DFT results

According to r²SCAN, Mg$_2$NF (Fd-3m, No. 227) has a ΔE$_f$ of -2.0 eV per atom. At the r²SCAN level, PdNi$_4$S$_8$ (F-43m, No. 216) shows a ΔE$_f$ of -0.4 eV per atom. According to r²SCAN, Cu$_2$RhTi$_2$Al (I4/mmm, No. 139) has a ΔE$_f$ of -0.5 eV per atom. At the LDA level, Ni$_2$CuAl$_4$ (R3m, No. 160) (remark: doubtful: it includes the strain energy of another functional's geometry) shows a ΔE$_f$ of -0.2 eV per atom. According to SCAN, HfZr2TiS6O2 (C2) (remark: doubtful: it includes the strain energy of another functional's geometry) has a ΔE$_f$ of -1.9 eV per atom. According to r²SCAN, HfTi$_2$AlN (Cmcm, No. 63) has a ΔE$_f$ of -1.1 eV per atom. At the GGA-PBEsol level, CaNbO4 (P-1) shows a ΔE$_f$ of -2.8 eV per atom. At the HSE06 level, MgCdZn2Te4 (P3m1) shows a ΔE$_f$ of -0.7 eV per atom. According to MACE-MPA-0 (machine-learned potential), Ni4Au2CuAg2 (C2/m) has a ΔE$_f$ of 0.1 eV per atom. According to SCAN, LuCl$_2$Br (C2/m, No. 12) (remark: doubtful: it includes the strain energy of another functional's geometry) has a ΔE$_f$ of -2.4 eV per atom. According to LDA, BaSrLi2Bi2Te6 (Pm) (remark: doubtful: it includes the strain energy of another functional's geometry) has a ΔE$_f$ of -0.9 eV per atom. According to PET-OMAD-S+D3(BJ) (machine-learned potential), In2Al5GaTe4S4 (Cm) has a ΔE$_f$ of -0.4 eV per atom. According to LDA, LaBi$_2$Sb$_2$ (Cmcm, No. 63) (remark: doubtful: it includes the strain energy of another functional's geometry) has a ΔE$_f$ of -0.5 eV per atom. According to r2SCAN+SOC, Y$_3$Pt (Pnma, No. 62) (remark: doubtful: it includes the strain energy of another functional's geometry) has a ΔE$_f$ of -0.8 eV per atom. According to BLYP, FeRu4Co4Ni (P4/m) (remark: doubtful: it includes the strain energy of another functional's geometry) has a ΔE$_f$ of 0.3 eV per atom. At the MACE-MPA-0+D3(BJ) (machine-learned potential) level, Ba2MgBi2 (Cmc21) shows a ΔE$_f$ of -0.8 eV per atom. According to PET-OMat-S (machine-learned potential), FeCoPd$_2$ (I4/mmm, No. 139) has a ΔE$_f$ of 0.0 eV per atom. As measured, CaTiO3 (Pnma) has a formation enthalpy of -1660.6 kJ/mol, or -3.4422 eV/atom (298 K). At the LDA level, perovskite CaTiO$_3$ (Pnma, No. 62) (remark: doubtful: it includes the strain energy of another functional's geometry) shows a ΔE$_f$ of -3.5 eV per atom. According to GGA-PBEsol, SrBaCdPbTe$_4$ (P-1, No. 2) has a ΔE$_f$ of -1.0 eV per atom. At the r2SCAN+SOC level, La$_2$Pd$_6$P (R-3m, No. 166) shows a ΔE$_f$ of -0.9 eV per atom. At the GGA-PBEsol level, Ti$_2$NbP (Cmcm, No. 63) shows a ΔE$_f$ of -0.9 eV per atom. At the HSE06 level, KCN$_6$O$_2$ (P-1, No. 2) (remark: doubtful) shows a ΔE$_f$ of 0.0 eV per atom. According to MS0, Sc$_2$Hf$_2$PdPt$_{11}$ (I4/mmm, No. 139) (remark: doubtful: it includes the strain energy of another functional's geometry) has a ΔE$_f$ of -1.2 eV per atom. At the LDA level, SrWO$_3$ (Imma, No. 74) (remark: doubtful: it includes the strain energy of another functional's geometry) shows a ΔE$_f$ of -2.9 eV per atom. According to r²SCAN, Y4Sc2O9 (P21/c) has a ΔE$_f$ of -3.7 eV per atom. According to MS1, Mg$_4$Pd$_2$Ag$_3$ (P-3m1, No. 164) (remark: doubtful: it includes the strain energy of another functional's geometry) has a ΔE$_f$ of -0.4 eV per atom. According to vdW-DF2, InGa$_2$Al$_3$P$_6$ (R3, No. 146) (remark: doubtful: it includes the strain energy of another functional's geometry) has a ΔE$_f$ of -0.5 eV per atom. According to GGA-PBEsol, Pd$_2$Ni$_6$N (Fm-3m, No. 225) has a ΔE$_f$ of 0.0 eV per atom. According to GGA-PBEsol, wurtzite-stannite Ag$_2$ZnSiS$_4$ has a ΔE$_f$ of -0.5 eV per atom. According to SG4, ZrRhZnIn (F-43m, No. 216) (remark: doubtful: it includes the strain energy of another functional's geometry) has a ΔE$_f$ of -0.5 eV per atom. At the optPBE-vdW level, YWN3 (Ama2) (remark: doubtful: it includes the strain energy of another functional's geometry) shows a ΔE$_f$ of -1.1 eV per atom. At the GGA-PBEsol level, Rh4NiIn5 (P4/mmm) shows a ΔE$_f$ of -0.4 eV per atom.